Calculated properties

Within rev-vdW-DF2, triclinic Sb6SeS5 [P1, no. 1] is found to have a ΔH_mix relative to SbSe (Imm2) and SbS (Imm2) of 3.467 meV atom⁻¹.